Computed values

When the (110) surface of NbVFe2 in P4/mmm (3.9 Å film) is calculated with GGA-PBEsol (remark: doubtful), the net magnetic moment μ is 0.27 Bohr magnetons per atom.
When the rhombohedral Mn$_3$Ga$_4$(10$\bar{1}$1) surface in No. 166 (3.5 Å thick) is calculated with GGA-PBEsol, the net magnetic moment μ is 1.30 Bohr magnetons per atom.
When the orthorhombic Co$_3$Si(100) surface in No. 59 (5.9 Å thick) is calculated with r²SCAN, the net magnetic moment μ is 1.16 Bohr magnetons per atom.
When a (100) slab of ZrRu$_2$Si$_2$ (film thickness ~8 Å, plane indexed on the ordered lattice, Pd replacing the outermost Ru atoms) is calculated with HSE, the net magnetic moment μ is 0.10 Bohr magnetons per atom.